Relaxed structures from a DFT study of W on Hf's site near the interface of amorphous HfO2 on amorphous SiO2

They can include metastable forms and reference structures, such as a clean host or a free molecule. Learned potentials proposed many of the starting structures, and made any amorphous part.

A periodic cell (Hf39O150Si35W, net moment 2 μB), relaxed in r2SCAN:
225
Lattice="11 0 0 0 11 0 0 0 24.3671" pbc="T T T"
O 5.282 10.176 0.007
O 7.049 3.713 0.073
Si 7.986 2.38 0.188
Hf 8.069 7.367 0.153
W 3.304 10.739 0.283
O 1.224 3.281 0.563
O 0.868 8.705 0.691
O 6.996 1.273 0.914
Hf 4.385 7.622 0.895
O 9.304 2.802 1.083
O 1.633 0.317 1.208
Hf 10.605 4.604 1.15
O 6.297 7.975 1.263
O 9.055 8.735 1.408
Hf 10.813 10.436 1.432
O 8.737 5.837 1.496
Hf 7.24 10.081 1.471
O 3.994 0.851 1.822
O 3.469 9.306 1.852
O 8.976 0.161 1.975
Hf 2.251 2.114 2.043
O 0.667 5.864 2.274
O 4.144 3.361 2.502
O 3.463 6.73 2.453
Hf 5.657 1.953 2.678
O 0.14 1.328 2.881
O 5.829 10.8 2.934
O 7.364 3.015 2.966
O 0.18 9.168 3.049
Hf 9.23 1.88 3.109
O 9.813 4.119 3.229
Hf 7.906 4.975 3.204
Hf 1.607 7.644 3.157
O 7.534 9.141 3.302
O 1.479 3.432 3.388
Hf 9.323 8.284 3.41
Hf 3.727 10.452 3.51
O 5.981 5.496 3.622
Hf 4.012 5.099 3.656
O 2.55 1.01 3.891
Hf 0.395 4.984 4.321
O 8.342 6.662 4.332
O 8.17 0.594 4.367
O 10.917 7.097 4.382
O 2.762 8.754 4.419
O 5.35 1.694 4.614
O 2.2 5.976 4.558
Hf 6.672 10.096 4.853
Hf 1.127 1.96 4.984
O 10.01 2.307 5.157
O 4.681 10.178 5.228
O 3.882 3.88 5.295
O 9.267 9.088 5.315
O 7.652 4.416 5.438
O 6.146 8.163 5.436
O 4.483 6.278 5.559
O 0.297 0.146 5.685
Hf 6.551 6.213 5.699
O 1.284 3.867 5.806
O 10.189 5.29 6.019
Hf 9.211 0.322 6.071
Hf 4.12 8.357 6.113
Hf 9.839 7.294 6.206
Hf 4.461 2.205 6.329
O 2.437 1.636 6.597
Hf 9.097 3.603 6.565
Hf 2.76 5.148 6.567
O 7.303 10.636 6.699
O 8.388 1.819 7.144
O 8.06 6.793 7.056
O 0.47 8.023 7.121
Hf 0.831 10.064 7.239
O 2.782 9.71 7.328
O 3.149 7.016 7.429
O 4.895 0.56 7.522
O 5.933 2.885 7.577
O 9.805 10.301 7.762
O 3.437 3.683 7.917
O 5.087 8.732 7.875
O 0.009 3.037 7.987
O 1.265 5.492 8.02
O 5.843 5.765 8.047
Hf 6.777 0.971 8.219
Hf 1.836 2.238 8.487
O 8.805 4.238 8.471
O 0.894 0.457 8.689
Hf 1.68 7.397 8.789
Hf 7.802 6.029 8.939
Hf 4.033 10.33 8.928
Hf 5.122 4.002 9.221
Hf 10.83 4.617 9.221
O 9.799 6.484 9.253
Hf 4.914 7.361 9.322
O 3.337 1.266 9.485
O 8.442 1.113 9.641
O 3.195 8.476 9.648
O 0.434 8.928 9.573
O 6.103 10.434 9.579
Hf 10.094 10.794 9.731
O 6.946 7.59 9.802
O 3.804 5.776 9.901
O 5.975 2.195 10.034
O 6.88 4.623 10.179
O 1.397 3.524 10.256
O 1.082 6.26 10.494
Hf 7.981 2.905 10.569
O 9.067 9.257 10.65
O 9.848 3.692 10.881
Hf 10.419 7.664 10.892
O 4.002 3.629 10.993
Hf 7.059 9.346 10.989
O 10.837 0.891 11.144
O 3.899 10.57 11.244
O 5.131 8.314 11.281
Hf 4.204 1.655 11.372
Hf 2.603 5.054 11.434
Hf 0.283 2.61 11.882
O 8.992 6.631 11.914
Si 4.189 9.293 12.19
O 7.351 10.884 12.157
O 2.381 1.878 12.322
O 7.851 2.431 12.434
O 0.368 7.918 12.57
O 5.432 1.551 12.895
Si 6.999 1.18 13.044
O 1.041 4.349 12.957
O 3.494 5.902 12.983
O 7.276 8.21 12.985
O 2.939 8.686 13.012
Si 8.413 7.061 13.337
O 5.225 9.738 13.393
Si 1.863 1.431 13.83
O 0.335 1.913 13.767
O 2.001 10.861 14.001
Si 0.078 7.625 14.121
Si 6.17 8.67 14.147
O 7.724 5.877 14.19
O 9.656 4.17 14.254
O 9.474 7.814 14.313
Si 0.254 4.573 14.409
Si 4.326 6.042 14.355
O 5.363 7.309 14.401
Si 2.33 9.351 14.375
O 7.437 0.911 14.579
O 5.076 4.616 14.59
O 0.446 6.154 14.638
O 2.808 2.186 14.879
O 0.995 8.658 14.946
Si 8.421 4.764 15.15
O 7.039 9.383 15.311
O 3.426 9.308 15.563
O 7.231 3.816 15.748
O 3.468 6.295 15.727
O 0.711 3.888 15.799
Si 7.653 10.854 15.761
Si 5.612 3.921 15.96
O 4.95 2.468 16.273
O 9.198 10.901 16.279
Si 3.398 2.019 16.373
O 9.164 5.434 16.42
O 3.098 0.528 16.887
O 0.295 1.444 16.858
Si 3.366 9.958 17.042
O 6.815 0.293 17.065
Si 0.889 2.96 17.107
O 5.073 4.843 17.203
Si 4.199 6.223 17.182
O 2.493 2.935 17.361
O 5.311 7.375 17.43
Si 9.998 0.668 17.474
O 4.758 9.856 17.774
Si 8.941 5.729 17.985
O 2.351 9.104 17.962
O 9.132 1.829 18.238
O 7.622 6.575 18.174
Si 6.17 10.393 18.221
O 3.086 6.507 18.325
O 0.148 3.493 18.455
O 10.2 6.556 18.546
Si 6.443 7.541 18.578
O 7.024 9.056 18.554
O 10.37 10.612 18.65
O 8.703 4.359 18.799
Si 2.597 7.903 19.034
Si 9.683 3.118 19.067
O 5.985 0.278 19.536
O 1.221 7.632 19.771
Si 10.684 7.245 19.916
O 5.907 7.123 20.052
O 3.656 8.392 20.173
Si 9.891 10.213 20.153
O 9.862 8.602 20.254
O 8.418 10.778 20.494
Si 7.01 0.525 20.739
O 9.685 2.863 20.681
O 7.202 2.114 20.833
O 10.527 6.189 21.139
Si 4.723 7.563 21.072
O 10.92 10.869 21.225
Si 8.375 2.866 21.644
O 3.932 6.282 21.673
O 7.845 4.344 22.013
O 6.308 10.993 22.084
O 5.403 8.5 22.229
O 0.985 1.863 22.624
Si 0.427 0.323 22.685
O 5.227 4.251 22.654
Si 10.704 6.605 22.697
O 1.073 7.534 22.709
O 2.626 4.096 22.787
Si 3.891 5.154 22.856
Si 6.107 9.725 23.033
O 1.738 10.296 23.031
O 8.559 2.056 23.056
Si 6.712 4.653 23.143
O 9.464 7.484 23.17
Si 1.993 2.785 23.516
O 6.799 6.187 23.552
Si 1.62 8.708 23.646
O 10.789 5.34 23.715
O 7.496 9.329 23.784
O 10.431 0.003 23.887
O 3.238 8.685 23.87
O 3.116 1.772 24.119
O 3.944 5.962 24.25

A periodic cell (Hf39O150Si35W, charge -1, net moment 1 μB), relaxed in r2SCAN:
225
Lattice="11 0 0 0 11 0 0 0 24.3671" pbc="T T T"
O 6.965 3.62 0.136
Si 8.059 2.428 0.273
Hf 7.778 7.343 0.291
O 1.111 3.488 0.645
O 7.167 1.284 1.049
Hf 4.016 7.809 0.965
O 0.742 8.578 0.998
O 9.342 2.91 1.156
O 5.961 8.079 1.225
Hf 10.535 4.781 1.26
O 2.013 0.329 1.373
O 8.887 8.628 1.498
Hf 7.446 10.173 1.546
O 4.268 1.205 1.577
O 8.595 5.881 1.617
Hf 0.154 10.487 1.698
O 9.268 0.173 1.754
Hf 2.482 2.378 1.994
O 0.606 5.96 2.402
O 3.375 6.555 2.476
O 2.972 8.899 2.473
O 4.266 3.461 2.598
Hf 5.778 2.007 2.753
O 5.869 10.857 2.769
O 0.242 1.298 2.92
Hf 3.744 10.641 2.904
O 7.439 3.067 3.038
Hf 9.328 1.927 3.097
O 0.116 9.265 3.242
O 9.826 4.172 3.284
O 1.528 3.522 3.373
Hf 7.898 5.004 3.371
Hf 1.63 7.658 3.407
O 7.539 9.229 3.407
Hf 9.299 8.261 3.478
O 6.003 5.574 3.71
O 2.76 1.212 3.758
Hf 4.038 5.163 3.752
O 8.238 0.599 4.2
Hf 0.397 4.976 4.415
O 8.291 6.72 4.479
O 10.815 7.041 4.471
O 5.524 1.504 4.694
O 2.193 5.941 4.682
O 4.412 9.961 4.752
Hf 6.438 10.2 4.792
Hf 1.232 1.958 4.893
O 10.055 2.349 5.095
O 2.112 8.619 5.157
O 3.962 3.845 5.355
O 9.389 9.068 5.362
O 0.318 0.185 5.476
O 7.641 4.438 5.516
O 6.1 8.248 5.48
O 4.455 6.318 5.592
O 1.321 3.811 5.841
Hf 6.52 6.314 5.777
Hf 9.245 0.228 5.953
O 10.19 5.241 6.134
Hf 4.019 8.388 6.118
Hf 4.494 2.139 6.331
Hf 9.801 7.254 6.291
O 2.491 1.562 6.526
Hf 9.09 3.533 6.561
Hf 2.792 5.079 6.646
O 7.302 10.601 6.568
Hf 0.995 9.818 6.735
O 8.433 1.713 7.064
O 8.025 6.804 7.148
O 0.44 7.894 7.245
O 2.858 9.68 7.37
O 4.918 0.44 7.45
O 3.191 6.944 7.53
O 5.976 2.777 7.593
O 9.942 10.179 7.578
O 3.456 3.559 7.938
O 5.084 8.66 7.876
O 0.028 2.924 8.006
O 1.304 5.412 8.078
O 5.833 5.672 8.051
Hf 6.822 0.867 8.159
O 1.019 0.206 8.362
Hf 1.812 2.025 8.439
O 8.801 4.103 8.496
Hf 1.694 7.333 8.851
Hf 7.801 5.915 8.974
Hf 4.047 10.266 8.954
Hf 5.131 3.898 9.226
Hf 10.864 4.511 9.22
O 9.79 6.36 9.3
Hf 4.893 7.284 9.303
O 8.481 0.983 9.544
O 3.359 1.183 9.497
O 6.131 10.35 9.525
Hf 10.287 10.594 9.511
O 3.205 8.438 9.688
O 0.47 8.836 9.689
O 6.926 7.461 9.825
O 3.798 5.7 9.925
O 5.993 2.082 10.028
O 6.888 4.504 10.181
O 1.442 3.46 10.258
Hf 8.044 2.777 10.449
O 9.089 9.159 10.537
O 1.089 6.198 10.552
O 0.075 0.888 10.764
O 9.886 3.585 10.867
Hf 10.421 7.577 10.925
Hf 7.105 9.264 10.907
O 4.046 3.552 11.007
O 5.151 8.265 11.289
O 3.924 10.515 11.284
Hf 4.265 1.586 11.379
Hf 2.608 4.954 11.422
Hf 0.326 2.484 11.813
O 9.066 6.517 12.009
O 7.347 10.783 12.092
Si 4.226 9.235 12.217
O 2.446 1.826 12.349
O 7.961 2.309 12.329
O 0.357 8.029 12.579
O 5.515 1.514 12.895
O 1.007 4.236 12.948
O 7.306 8.125 12.937
Si 7.077 1.105 12.96
O 3.467 5.823 12.993
O 3.01 8.618 13.099
Si 8.452 7.023 13.385
O 5.26 9.691 13.423
O 0.329 1.716 13.675
Si 1.888 1.366 13.83
Si 0.1 7.657 14.114
Si 6.21 8.586 14.1
O 2.139 10.816 14.069
O 9.632 4.136 14.303
O 7.731 5.881 14.271
Si 4.314 5.997 14.344
O 9.496 7.823 14.349
Si 0.231 4.564 14.369
O 5.373 7.244 14.369
O 7.602 0.814 14.462
O 0.445 6.148 14.53
Si 2.421 9.301 14.462
O 5.06 4.574 14.609
O 2.732 2.193 14.92
O 1.057 8.618 14.99
Si 8.413 4.743 15.204
O 7.134 9.254 15.244
O 3.471 6.296 15.722
O 3.478 9.279 15.7
Si 7.646 10.765 15.658
O 7.215 3.789 15.789
O 0.711 3.955 15.791
Si 5.592 3.918 15.994
O 4.869 2.504 16.35
Si 3.321 2.025 16.413
O 9.11 10.842 16.366
O 9.155 5.425 16.473
O 6.559 0.218 16.748
O 0.182 1.539 16.734
O 3.025 0.524 16.918
Si 0.812 3.013 17.089
O 5.118 4.91 17.211
Si 4.21 6.267 17.172
Si 3.337 9.969 17.164
Si 9.977 0.704 17.43
O 2.403 2.932 17.404
O 5.264 7.478 17.435
Si 8.874 5.756 18.022
O 2.304 9.078 18.04
O 4.651 9.996 18.069
Si 6.162 10.48 18.107
O 9.071 1.818 18.226
O 7.561 6.626 18.161
O 3.107 6.499 18.331
O 0.041 3.503 18.449
O 7.029 9.146 18.442
O 10.587 10.697 18.545
O 10.114 6.578 18.628
Si 6.422 7.645 18.563
O 8.594 4.372 18.804
Si 9.571 3.125 19.064
Si 2.583 7.856 19.084
O 6.393 0.551 19.257
O 1.24 7.449 19.821
Si 10.668 7.267 19.973
O 5.931 7.3 20.072
Si 10.191 10.332 20.073
O 3.607 8.379 20.234
O 10.033 8.738 20.228
O 8.793 0.029 20.423
Si 7.245 0.4 20.597
O 9.506 2.876 20.677
Si 4.694 7.55 21.102
O 0.302 10.971 21.07
O 7.101 1.861 21.231
O 10.357 6.309 21.237
O 3.966 6.177 21.543
O 6.616 10.222 21.467
Si 8.289 2.807 21.756
O 7.592 4.234 22.052
Si 1.016 0.414 22.439
O 5.237 8.33 22.437
O 2.582 0.133 22.504
O 2.367 4.32 22.735
O 0.789 2.012 22.773
Si 10.452 6.758 22.799
O 0.771 7.755 22.841
O 4.976 4.222 22.907
Si 3.719 5.265 22.87
Si 6.1 9.651 22.858
O 8.709 2.113 23.179
Si 6.52 4.559 23.243
O 9.12 7.519 23.23
Si 1.781 3.055 23.558
O 5.225 10.774 23.609
O 6.647 6.079 23.66
O 0.454 10.369 23.653
O 10.624 5.498 23.803
Si 1.264 8.87 23.887
O 7.311 9.397 23.921
O 2.895 9.05 23.985
O 3.648 6.233 24.147
O 3.01 2.205 24.21
W 3.511 0.192 24.276

A periodic cell (Hf39O150Si35W, charge -2, net moment 2 μB), relaxed in r2SCAN:
225
Lattice="11 0 0 0 11 0 0 0 24.3671" pbc="T T T"
O 7.119 3.936 0.039
Si 8.008 2.514 0.155
O 1.243 3.383 0.534
O 0.588 9.007 0.454
O 7.051 1.392 0.88
O 9.362 2.926 0.956
O 8.87 5.96 1.064
Hf 10.645 4.823 1.152
O 2.069 0.157 1.277
Hf 4.331 7.555 1.253
O 6.284 6.694 1.39
O 4.31 1.011 1.522
O 8.632 8.693 1.502
Hf 0 10.628 1.527
Hf 7.277 10.285 1.658
O 5.273 9.267 1.812
O 9.12 0.262 1.969
Hf 2.417 2.203 1.983
O 4.145 3.365 2.434
Hf 7.429 5.292 2.4
O 0.644 6.002 2.396
O 2.805 8.853 2.487
O 3.383 6.53 2.646
O 0.336 1.473 2.713
Hf 5.754 2.145 2.818
O 7.414 3.226 2.797
Hf 3.861 10.443 2.896
Hf 9.356 2.15 3.037
O 9.765 4.321 3.012
O 0.027 9.083 2.988
O 6.024 0.171 3.073
O 1.734 3.59 3.393
Hf 1.553 7.636 3.487
Hf 9.229 8.233 3.461
O 7.611 9.422 3.566
O 2.79 1.122 3.723
Hf 3.743 4.912 3.747
O 5.778 5.195 3.653
O 7.984 6.565 3.876
O 8.414 0.939 4.368
Hf 0.217 4.883 4.419
O 10.634 6.971 4.537
O 5.555 1.803 4.801
O 2.037 5.914 4.764
O 4.372 9.988 4.792
Hf 1.32 2.014 4.912
O 10.265 2.802 4.901
Hf 6.383 10.203 4.924
O 2.053 8.632 5.205
O 3.861 3.816 5.426
Hf 6.514 6.184 5.374
O 6.035 8.227 5.383
O 9.4 8.968 5.399
O 0.301 0.281 5.499
O 4.427 6.268 5.569
O 1.323 3.811 5.897
O 7.408 4.411 5.866
Hf 9.258 0.074 5.952
Hf 4.038 8.32 6.138
O 10.129 5.239 6.21
Hf 4.53 2.189 6.431
Hf 9 3.527 6.525
Hf 9.877 7.249 6.475
O 2.523 1.565 6.556
O 7.366 10.51 6.644
Hf 2.747 5.122 6.673
Hf 1.085 9.849 6.736
O 7.932 6.801 6.948
O 8.572 1.639 7.054
O 0.541 7.947 7.349
O 2.959 9.781 7.284
O 5.032 0.423 7.384
O 3.18 6.989 7.567
O 10.038 10.131 7.626
O 6.049 2.735 7.725
O 5.112 8.656 7.869
O 3.475 3.607 7.987
O 0.041 2.895 8.064
O 1.273 5.439 8.1
Hf 6.93 0.844 8.172
O 5.628 5.644 8.299
O 1.117 0.185 8.451
Hf 1.822 2.063 8.453
O 8.796 4.115 8.472
Hf 7.685 5.907 8.794
Hf 4.08 10.346 8.902
Hf 1.744 7.302 9.014
O 9.684 6.447 9.121
Hf 10.801 4.533 9.184
Hf 5.168 3.83 9.259
Hf 4.852 7.331 9.32
O 3.459 1.284 9.468
O 6.17 10.363 9.513
O 8.488 1.005 9.583
O 3.197 8.62 9.647
Hf 10.366 10.546 9.556
O 6.927 7.463 9.793
O 0.467 8.787 9.827
O 3.386 6.063 10.051
O 6.001 2.081 10.173
O 6.932 4.49 10.17
O 1.417 3.462 10.271
Hf 8.03 2.776 10.521
O 9.056 9.183 10.543
O 0.831 6.086 10.563
O 0.043 0.873 10.835
O 9.854 3.63 10.877
Hf 10.271 7.501 10.892
Hf 7.086 9.275 10.914
O 4.027 3.683 10.995
O 5.141 8.307 11.28
O 3.97 10.61 11.269
Hf 4.262 1.668 11.405
Hf 2.491 4.987 11.461
Hf 0.283 2.518 11.795
O 8.891 6.534 12.017
Si 4.196 9.294 12.167
O 7.276 10.773 12.162
O 2.408 1.892 12.328
O 7.962 2.28 12.405
O 0.271 7.849 12.552
O 2.906 8.666 12.928
Si 7.028 1.104 13.029
O 5.477 1.564 12.951
O 0.935 4.27 12.968
O 3.391 5.829 13.042
O 7.226 8.179 13.036
Si 8.344 7.036 13.421
O 5.156 9.713 13.441
O 0.289 1.777 13.68
Si 1.841 1.402 13.792
O 2.041 10.839 13.98
Si 0.026 7.588 14.103
Si 6.102 8.639 14.167
O 9.563 4.136 14.306
O 7.655 5.889 14.325
Si 2.318 9.309 14.306
Si 0.166 4.537 14.396
Si 4.257 6.001 14.371
O 5.285 7.275 14.413
O 9.432 7.802 14.364
O 7.475 0.833 14.572
O 5.041 4.592 14.626
O 0.375 6.116 14.641
O 2.725 2.193 14.876
O 0.982 8.624 14.888
Si 8.366 4.744 15.227
O 6.956 9.343 15.36
O 3.41 9.252 15.504
O 3.397 6.245 15.746
O 0.652 3.846 15.778
O 7.178 3.792 15.831
Si 7.61 10.804 15.782
Si 5.555 3.898 15.998
O 4.879 2.446 16.291
O 9.146 10.812 16.346
Si 3.326 1.995 16.356
O 9.147 5.396 16.487
O 3.027 0.49 16.823
O 0.228 1.422 16.835
Si 3.328 9.924 16.965
O 6.768 0.314 17.068
Si 0.823 2.934 17.087
O 5.005 4.815 17.243
Si 4.121 6.188 17.197
O 2.423 2.892 17.368
O 5.205 7.367 17.442
Si 9.948 0.653 17.485
O 4.709 9.868 17.726
O 2.294 9.066 17.854
Si 8.854 5.726 18.032
O 7.494 6.52 18.141
O 9.059 1.833 18.191
Si 6.119 10.385 18.202
O 2.992 6.466 18.325
O 0.077 3.482 18.429
Si 6.373 7.554 18.55
O 6.999 9.046 18.452
O 10.055 6.601 18.634
O 10.385 10.687 18.714
O 8.631 4.351 18.837
Si 9.615 3.103 19.044
Si 2.525 7.903 18.964
O 5.906 0.178 19.573
O 1.141 7.692 19.69
Si 10.621 7.32 19.955
O 5.876 7.243 20.055
O 3.586 8.444 20.059
Si 9.865 10.296 20.207
O 9.838 8.692 20.302
O 8.364 10.807 20.466
O 9.623 2.829 20.649
O 7.128 2.108 20.735
Si 6.946 0.513 20.75
Si 4.647 7.684 21.026
O 10.549 6.334 21.224
O 10.824 10.991 21.315
Si 8.278 2.871 21.57
O 3.902 6.373 21.595
O 7.725 4.345 21.868
O 6.341 0.068 22.157
O 5.175 8.692 22.162
O 1.081 2.05 22.484
Si 0.5 0.525 22.679
O 2.566 4.325 22.713
O 1.193 7.768 22.669
O 5.152 4.385 22.753
Si 10.807 6.846 22.755
Si 3.84 5.355 22.859
O 1.833 10.475 22.888
O 8.461 2.122 22.997
Si 6.689 4.795 23.038
O 6.842 6.368 23.14
Si 5.593 9.976 23.109
O 9.516 7.701 23.2
Si 1.951 3.035 23.451
O 0.018 5.589 23.724
Si 1.665 8.941 23.671
O 10.672 0.416 24.024
O 3.172 2.075 24.024
O 6.839 9.377 24.08
W 3.491 0.144 24.207
O 3.81 6.21 24.208
O 3.206 8.974 24.244
Hf 7.946 7.503 24.353

A periodic cell (Hf39O150Si35W, charge -3, net moment 1 μB), relaxed in r2SCAN:
225
Lattice="11 0 0 0 11 0 0 0 24.3671" pbc="T T T"
O 7.117 3.921 0.017
Si 8.012 2.51 0.152
O 1.196 3.419 0.544
O 0.612 8.998 0.479
O 7.063 1.391 0.886
O 9.358 2.929 0.96
O 8.854 5.955 1.066
Hf 10.636 4.829 1.154
Hf 4.316 7.553 1.252
O 2.029 0.215 1.363
O 6.282 6.682 1.379
O 4.334 1.017 1.542
O 8.62 8.669 1.524
Hf 0.032 10.636 1.534
Hf 7.284 10.277 1.663
Hf 2.428 2.207 1.941
O 5.289 9.227 1.862
O 9.13 0.259 1.978
O 4.16 3.377 2.439
Hf 7.418 5.301 2.403
O 0.63 6.018 2.401
O 2.785 8.842 2.465
O 3.369 6.529 2.656
O 0.314 1.504 2.782
Hf 5.748 2.132 2.795
O 7.394 3.244 2.789
Hf 3.829 10.457 2.846
Hf 9.35 2.158 3.035
O 9.761 4.328 3.016
O 0.024 9.084 3.002
O 6.036 0.166 3.066
O 1.742 3.619 3.394
Hf 1.545 7.636 3.477
Hf 9.228 8.236 3.468
O 7.635 9.445 3.601
O 2.813 1.158 3.741
Hf 3.726 4.904 3.738
O 5.765 5.222 3.664
O 7.974 6.574 3.885
O 8.408 0.968 4.378
Hf 0.214 4.879 4.423
O 10.621 6.961 4.548
O 5.566 1.774 4.803
O 2.027 5.919 4.779
O 4.346 9.981 4.769
Hf 1.314 2.014 4.874
O 10.249 2.829 4.915
Hf 6.349 10.224 4.911
O 2.033 8.635 5.211
O 3.887 3.836 5.441
Hf 6.496 6.2 5.369
O 6.024 8.238 5.385
O 9.427 8.971 5.417
O 0.29 0.29 5.504
O 4.411 6.288 5.581
Hf 9.245 0.071 5.938
O 1.334 3.801 5.903
O 7.396 4.426 5.883
Hf 4.025 8.334 6.122
O 10.133 5.233 6.237
Hf 4.526 2.182 6.406
O 2.525 1.558 6.546
Hf 8.988 3.527 6.518
Hf 9.876 7.245 6.477
O 7.354 10.513 6.634
Hf 2.745 5.13 6.666
Hf 1.07 9.851 6.727
O 7.929 6.811 6.955
O 8.566 1.639 7.058
O 2.942 9.782 7.287
O 5.024 0.42 7.384
O 0.531 7.951 7.364
O 3.176 6.995 7.58
O 10.03 10.15 7.632
O 6.039 2.727 7.722
O 5.101 8.664 7.868
O 3.465 3.608 7.994
O 0.037 2.889 8.082
O 1.272 5.44 8.11
Hf 6.928 0.839 8.158
O 5.618 5.641 8.3
Hf 1.829 2.07 8.421
O 1.116 0.19 8.462
O 8.79 4.109 8.481
Hf 7.678 5.901 8.784
Hf 4.067 10.348 8.894
Hf 1.74 7.307 9.014
O 9.673 6.442 9.135
Hf 5.16 3.824 9.249
Hf 10.797 4.534 9.183
Hf 4.845 7.334 9.309
O 3.451 1.286 9.473
O 6.164 10.364 9.513
O 8.478 1.005 9.585
Hf 10.367 10.55 9.556
O 3.193 8.625 9.656
O 6.92 7.458 9.791
O 0.463 8.793 9.836
O 3.382 6.069 10.057
O 5.995 2.081 10.179
O 6.923 4.487 10.169
O 1.413 3.468 10.281
Hf 8.027 2.777 10.513
O 9.048 9.18 10.538
O 0.827 6.093 10.573
O 0.018 0.864 10.865
O 9.85 3.631 10.885
Hf 10.266 7.504 10.89
Hf 7.079 9.274 10.902
O 4.025 3.683 10.996
O 5.14 8.305 11.284
O 3.969 10.611 11.28
Hf 4.263 1.668 11.401
Hf 2.49 4.987 11.456
Hf 0.281 2.52 11.793
O 8.902 6.527 12.031
Si 4.195 9.292 12.17
O 7.271 10.76 12.17
O 2.409 1.887 12.331
O 7.958 2.272 12.402
O 0.259 7.877 12.555
O 2.904 8.666 12.934
Si 7.027 1.097 13.028
O 5.475 1.557 12.956
O 0.943 4.273 12.968
O 3.396 5.824 13.045
O 7.224 8.168 13.038
Si 8.347 7.034 13.428
O 5.152 9.705 13.451
O 0.293 1.791 13.689
Si 1.841 1.401 13.793
O 2.026 10.836 13.988
Si 0.019 7.599 14.102
Si 6.105 8.633 14.169
O 9.574 4.126 14.309
O 7.663 5.882 14.333
Si 2.314 9.309 14.311
Si 0.174 4.541 14.392
Si 4.263 5.992 14.372
O 5.289 7.268 14.422
O 9.426 7.809 14.375
O 7.478 0.827 14.575
O 5.051 4.583 14.625
O 0.367 6.122 14.627
O 2.736 2.179 14.879
O 0.981 8.622 14.898
Si 8.377 4.736 15.229
O 6.967 9.337 15.359
O 3.406 9.251 15.509
O 3.403 6.228 15.748
O 7.189 3.782 15.83
O 0.679 3.871 15.777
Si 7.626 10.796 15.784
Si 5.565 3.885 15.995
O 4.892 2.43 16.287
O 9.168 10.808 16.338
Si 3.337 1.982 16.358
O 9.163 5.385 16.486
O 3.032 0.482 16.839
O 0.245 1.44 16.796
Si 3.336 9.914 16.975
O 6.795 0.292 17.081
Si 0.841 2.944 17.077
O 5.016 4.799 17.241
Si 4.131 6.171 17.197
O 2.441 2.892 17.363
O 5.213 7.352 17.436
Si 9.983 0.655 17.466
O 4.727 9.861 17.714
O 2.313 9.047 17.867
Si 8.869 5.719 18.031
O 7.502 6.504 18.125
O 9.09 1.83 18.175
Si 6.135 10.366 18.213
O 3.007 6.444 18.327
O 0.097 3.48 18.423
O 6.997 9.018 18.471
O 10.065 6.601 18.627
Si 6.374 7.525 18.557
O 10.475 10.702 18.683
O 8.649 4.342 18.831
Si 9.636 3.095 19.042
Si 2.548 7.88 18.978
O 5.921 0.165 19.579
O 1.165 7.649 19.697
O 5.872 7.178 20.048
Si 10.634 7.317 19.953
O 3.615 8.421 20.061
Si 9.926 10.314 20.173
O 9.878 8.71 20.265
O 8.422 10.841 20.337
O 9.642 2.822 20.644
Si 7.002 0.494 20.727
O 7.152 2.095 20.728
Si 4.672 7.664 21.045
O 10.517 6.342 21.222
O 10.852 10.995 21.309
Si 8.296 2.862 21.569
O 3.897 6.376 21.629
O 7.737 4.337 21.851
O 5.246 8.682 22.136
O 6.515 10.984 22.142
O 1.101 2.034 22.498
Si 0.537 0.504 22.691
O 2.563 4.305 22.722
O 5.16 4.366 22.713
O 1.163 7.762 22.67
Si 10.776 6.854 22.759
Si 3.843 5.324 22.873
O 1.842 10.433 22.89
O 8.483 2.121 22.996
Si 6.692 4.78 23.019
O 6.845 6.352 23.125
Si 5.621 9.996 23.092
O 9.49 7.715 23.199
Si 1.952 3.019 23.489
O 10.982 5.592 23.719
Si 1.674 8.918 23.679
O 10.683 0.393 24.021
O 6.847 9.36 24.103
W 3.563 0.053 24.21
O 3.113 2.09 24.151
O 3.836 6.142 24.242
O 3.225 8.874 24.212
Hf 7.917 7.5 24.357
